Task: estimate the r²SCAN+rVV10 result for FrNdCdPo2Te (Cmcm).
Answer: G 14 GPa and tensile modulus 34 GPa

Q: What does r²SCAN+rVV10 give for AgCd$_{2}$AlTe$_{4}$ (I$\bar{4}$2m)?
A: The bulk modulus B is 46 GPa.

Q: What does r2SCAN give for TlRuO$_{4}$ (Imma)?
A: The ρ is 7.96 g/cm^3, the energy above the convex hull of competing phases is 111 meV/atom and the E$_{coh}$ per atom is 4.14 eV/atom.

Task: estimate the r2SCAN result for LaCr$_{2}$B$_{3}$ (P$\bar{3}$m1).
Answer: calculated lowest direct bandgap 0.55 eV

Task: estimate the r2SCAN result for Ag$_{2}$HfO$_{3}$ (Immm).
Answer: ρ 9.24 g/cm^3, energy above the convex hull of competing phases 133 meV/atom and E$_{coh}$ per atom 5.28 eV/atom

Q: What does PBEsol give for Lu$_{2}$VMnC$_{3}$ (Cm)?
A: The ρ is 9.36 g/cm^3, the energy above the convex hull of competing phases is 20 meV/atom and the DOS(E$_{F}$) is 0.32 per eV per atom.

Q: What does r²SCAN+U give for FeRhO$_{3}$ (R$\bar{3}$)?
A: The largest local moment is 3.87 μB, the μ$_{0M}$ is 0.00 T and the FM stabilisation energy against the most favourable competing order is -23.5 meV per magnetic atom.

Q: What does r2SCAN give for Ba5NiO2 (I4/mmm) (remark: the magnetic order is undecided)?
A: The net magnetization is 0.06 μB per atom.

Q: What does r2SCAN give for the (01$\bar{1}$2) La$_{3}$RhSe$_{2}$ surface (P$\bar{3}$m1)?
A: The vacuum work function is 2.71 eV.

Task: estimate the r2SCAN result for MnGaSi (P4/nmm).
Answer: ρ 7.01 g/cm^3, energy above the convex hull of competing phases 96 meV/atom and E$_{coh}$ per atom 3.71 eV/atom

Q: What does PBEsol+DMFT at 600 K with U = 3.9 eV and a fixed double counting give for Zr$_{2}$VBi (I4/mcm) (u: 3.9, double counting: fixed, bands: pbesol, kelvin: 600)?
A: The magnetic-ion contribution to the states at the poorer edge of the DMFT gap (0 if there is no gap or a wide band sets it) is 0.00 %.

Task: estimate the r2SCAN result for MoBe$_{12}$ (I4/mmm).
Answer: bulk modulus B 144 GPa